DFT results

| crystal | symmetry | system | functional | remark | result |
|---|---|---|---|---|---|
| the hcp Ru(0001) / 3.1 O atoms per nm² / CsCl-type RuAl(110) junction | - | listed from the bottom up, matched at 15:8 surface cells, strained by up to 2%, close-packed rows parallel | RPBE | the same calculation in r2SCAN missed its lab check; an idealized interface; the parted faces rebuild | work of separation (at the weakest cut) 2.81 J/m² |
| two-atom system of uncharged F and Cr in free space | - | lowest electronic state found, positive if the Cr end is positive | scalar-relativistic r2SCAN | - | dipole moment (0.4 Å apart) 1.27 D; dipole moment (0.45 Å apart) 0.92 D; dipole moment (0.5 Å apart) 0.60 D; dipole moment (0.6 Å apart) -0.30 D; dipole moment (0.7 Å apart) -1.79 D; dipole moment (0.8 Å apart) -2.96 D |
| hexagonal YPd₂Al | P6₃/mmc | r2SCAN structure | LAK + Boltzmann transport with a constant relaxation time | the same calculation in r2SCAN missed its lab check on Hall coefficients for a constant mean free path; the mean Hall coefficient's sign depends on the scattering that is assumed | ordinary weak-field Hall coefficient at 295 K (negative if electron-like) (field along a) 0.354 ×10⁻¹⁰ m³/C; ordinary weak-field Hall coefficient at 295 K (negative if electron-like) (field along c) 0.357 ×10⁻¹⁰ m³/C; ordinary weak-field Hall coefficient at 295 K (negative if electron-like) (averaged over directions) 0.355 ×10⁻¹⁰ m³/C |
| gaseous Cr(OH)2 | - | name: dihydroxochromium | ωB97M-V without VV10//ωB97X-D3(BJ) | - | dipole moment 0.60 D |
| the gas-phase dissociative ionization e⁻ + BHI2 → BHI + I⁺ + 2 e⁻ | - | - | CCSD(T)//ωB97X-D3(BJ) | not checked against measurements | thermochemical threshold energy at 0 K 13.71 eV |
| aqueous reaction HF + H6N2O2Si2 (SMILES O[Si]1(O)N[SiH2]N1) → SiF(OH)2(NHSiH2NH2) | - | undissociated molecules at 1 mol/L in pure water, no explicit solvent | LC-ωPBE-D3(BJ)/SMD//B3LYP-D4 | checked against only a few measurements; the continuum hydrates HF too weakly | Gibbs energy of reaction at 25 °C -123.4 kJ/mol |
| TiCl₄(ads) on bare α-phase Al₂O₃(11̄02) | - | coverage 0.82 per nm², intact | RPBE-D3//r2SCAN+rVV10 | not checked against measurements | adsorption energy (negative if bound) -2.56 eV |
| chromium-doped HfO₂ in the polar Pca2_1 phase, Cr on 12.5% of cation sites with compensating V_O on 3.12% of O sites | - | stress-free, one quasi-random Hf28Cr4O62 cell, single domain, axis 1 the long one and 3 along the polarization as counted from fluorite | DFT-r2SCAN | not checked against measurements | elastic constant C44 81 GPa; elastic constant C55 71 GPa; elastic constant C66 106 GPa |